Simulation summary

Mo(C6H6)2* → Mo(C6H6)* + C6H6* on NH-precovered Mo(321) (10.8 NH/nm²) (1.67 nm² cell) was studied in harmonic transition-state theory on r²SCAN+rVV10//rev-vdW-DF2 (remark: the same calculation in rev-vdW-DF2 missed its lab check on clean surfaces' barriers; a lower path may have been missed; may be too fast, as any rise to the separated fragments isn't counted), where its log10 of the reaction probability per collision from the gas (300 °C, if the layer doesn't block it) equals -8.1. the reaction Ir(Me-amd)(CO)2* → Ir(CO)2* + Me-amd* on Ir(111) precovered with 7.4 Si per nm² (1.61 nm² cell, Me-amd: N,N'-dimethylacetamidinate) was studied in harmonic transition-state theory on RPBE//rev-vdW-DF2 (remark: the barrier may be far too high, as the path may not begin at the reactant's lowest pose; the path may rise further; only an estimate, as no saddle converged; may be too fast, as any rise to the separated fragments isn't counted), where its log10 of the reaction probability per collision from the gas (300 °C) equals -5.1. the reaction Sc(Me-amd)Cp2* → Sc(CH3NC(CH3)NCH2)Cp2* + H* on Al/Sc-terminated Al3Sc(111) precovered with 2.0 (Cp) per nm² (2.03 nm² cell, Me-amd: N,N'-dimethylacetamidinate) was studied in harmonic transition-state theory on optB88-vdW//rev-vdW-DF2 (remark: the same calculation in rev-vdW-DF2 missed its lab check on clean surfaces' barriers; any barrier to entering the layer is left out; may be too fast, as any rise to the separated fragments isn't counted), where its log10 of the reaction probability per collision from the gas (300 °C, if the layer doesn't block it) equals -4.5. Within harmonic transition-state theory on rev-vdW-DF2, the reaction SiH3OC(CH3)(CHC(CH3)(O))* → acac* + SiH3* on Ni/Si-terminated NiSi(010) (axes b < a < c) (acac: acetylacetonate) (remark: this method missed its lab check on barriers) is found to have a log10 of the reaction probability per collision from the gas (300 °C) of 0.0. Within harmonic transition-state theory on r²SCAN+rVV10//rev-vdW-DF2, the elementary step CH3CH2I* → CH3CHI* + H* on Cl-covered Ru(0001) with 5.9 preadsorbed Cl atoms per nm² (1.02 nm² cell) (remark: the same calculation in rev-vdW-DF2 missed its lab check on clean surfaces' barriers; the barrier may be too high, as the path starts above the reactants' lowest state; any barrier to entering the layer is left out) is found to have a log10 of the reaction probability per collision from the gas (300 °C, if the layer doesn't block it) of -0.5. Within harmonic transition-state theory on optB88-vdW//rev-vdW-DF2, the C54-TiSi2(111) surface step SiH3Cl(a) → SiH3(a) + Cl(a) (Si-terminated, 4.4 CH3CH(CH3)O/nm² preadsorbed) (1.36 nm² cell) (remark: the same calculation in rev-vdW-DF2 missed its lab check on clean surfaces' barriers; the layer has a lower arrangement that the search missed; the saddle has no imaginary mode on a rigid slab; the surface itself rearranges; counts from the reactant's rearranged layer; the top may be too high, as its layer is in a higher form than the reactant's; the search may have missed a lower arrangement of the layer; further bonds break past the saddle) is found to have a log10 of the reaction probability per collision from the gas (300 °C, if the layer doesn't block it) of -10.6. the reaction Si2Cl6* → 2 SiCl3* on Si-terminated TaSi2(10-12) precovered with 7.9 Cl per nm² (1.53 nm² cell) was studied in harmonic transition-state theory on rev-vdW-DF2 (remark: this method missed its lab check on clean surfaces' barriers; the barrier may be too high, as the path starts above the reactants' lowest state; the surface itself rearranges; counts from the reactant's rearranged layer; the top may be too high, as its layer is in a higher form than the reactant's; may include a further rebuilding of the surface; DFT didn't follow the whole path; may be too fast, as any rise to the separated fragments isn't counted), where its log10 of the reaction probability per collision from the gas (300 °C, if the layer doesn't block it) equals -25.6. the reaction Mo((CH3)3CN)2(N(CH3)2)2* → Mo(CH3C(CH2)(CH3)N)((CH3)3CN)(N(CH3)2)2* + H* on Si-terminated tetragonal MoSi2(112) precovered with 19.4 Mo per nm² (1.65 nm² cell) was studied in harmonic transition-state theory on RPBE//rev-vdW-DF2 (remark: may be too fast, as any rise to the separated fragments isn't counted), where its log10 of the reaction probability per collision from the gas (300 °C) equals -0.5. dissociation of adsorbed SiCl4 into SiCl3* and Cl* on Si-terminated NiSi2(111) bearing 5.2 CH2CHCH2 per nm² (1.15 nm² cell) was studied in harmonic transition-state theory on optB88-vdW//rev-vdW-DF2 (remark: the same calculation in rev-vdW-DF2 missed its lab check on clean surfaces' barriers; the layer has a lower arrangement that the search missed; the surface itself rearranges; the search may have missed a lower arrangement of the layer; the barrier may be too low, as DFT didn't follow the whole path; may be too fast, as any rise to the separated fragments isn't counted), where its log10 of the reaction probability per collision from the gas (300 °C, if the layer doesn't block it) equals -16.8. the surface reaction Rh(acac)(CO)2* → Rh(CH3C(O)CHC(CH2)O)(CO)2* + H* on the Rh(111) surface carrying 5.1 preadsorbed C2H5 per square nanometre (1.57 nm² cell, acac: acetylacetonate) was studied in harmonic transition-state theory on RPBE//rev-vdW-DF2 (remark: the barrier may be too high, as the path starts above the reactants' lowest state; may be too fast, as any rise to the separated fragments isn't counted), where its log10 of the reaction probability per collision from the gas (300 °C, if the layer doesn't block it) equals -46.4. Within harmonic transition-state theory on RPBE//rev-vdW-DF2, the reaction IrCl(CO)3* → Ir(CO)3* + Cl* on Si-terminated IrSi(011) (axes b < a < c) precovered with 3.8 N(CH3)2 per nm² (1.57 nm² cell) (remark: any barrier to entering the layer is left out; may be too fast, as any rise to the separated fragments isn't counted) is found to have a log10 of the reaction probability per collision from the gas (300 °C, if the layer doesn't block it) of -12.5. the reaction Ni(CO)4* → Ni(CO)3* + CO* on Ni-terminated δ-Ni2Si(100) (axes b < a < c) precovered with 3.8 CO per nm² (1.05 nm² cell) was studied in harmonic transition-state theory on rev-vdW-DF2 (remark: this method missed its lab check on clean surfaces' barriers; the layer rearranges into a higher form than its reference, and a lower one may exist; only an estimate, as no saddle converged; may be too fast, as any rise to the separated fragments isn't counted), where its log10 of the reaction probability per collision from the gas (300 °C, if the layer doesn't block it) equals 0.0. the reaction SiH3CH3* → SiH2CH3* + H* on Si-terminated CoSi2(111) precovered with 2.7 Me-amd per nm² (1.49 nm² cell, Me-amd: N,N'-dimethylacetamidinate) was studied in harmonic transition-state theory on optB88-vdW//rev-vdW-DF2 (remark: the same calculation in rev-vdW-DF2 missed its lab check on clean surfaces' barriers; the layer has a lower arrangement that the search missed; counts from the reactant's rearranged layer; the top may be too high, as its layer is in a higher form than the reactant's), where its log10 of the reaction probability per collision from the gas (300 °C, if the layer doesn't block it) equals -8.7. Within harmonic transition-state theory on r²SCAN+rVV10//rev-vdW-DF2, the reaction ScCp3* → Sc(cyclo[CCHCHCHCH])Cp2* + H* on Sc/Si-terminated ScSi(010) (axes c < a < b) (remark: the same calculation in rev-vdW-DF2 missed its lab check on barriers) is found to have a log10 of the reaction probability per collision from the gas (300 °C) of 0.0. Within harmonic transition-state theory on RPBE//rev-vdW-DF2, the step Al(N,N'-dimethylacetamidinate)I2* → AlI2* + N,N'-dimethylacetamidinate* on Al-terminated NiAl(100) (Me-amd: N,N'-dimethylacetamidinate) (remark: the surface itself rearranges; only an estimate, as no saddle converged; further bonds break past the saddle) is found to have a log10 of the reaction probability per collision from the gas (300 °C) of -5.8. the reaction AlI3* → AlI2* + I* on Al/Ir-terminated IrAl(110) precovered with 4.9 I per nm² (1.02 nm² cell) was studied in harmonic transition-state theory on RPBE//rev-vdW-DF2 (remark: any barrier to entering the layer is left out; may be too fast, as any rise to the separated fragments isn't counted), where its log10 of the reaction probability per collision from the gas (300 °C, if the layer doesn't block it) equals -19.7.